Calculated properties

When BaCaNH (space group P6₃mc) (-1.2% uniaxial deformation along [0001]) is calculated with hybrid DFT (HSE06), the electron effective mass m* is 2.46 mₑ. In the lab, ZnS (phase not stated) shows an electron mass of 0.28 m_e (at Γ). When 15R-ZnS (space group R3m) is calculated with DFT (r2SCAN), the electron effective mass m* is 0.20 mₑ.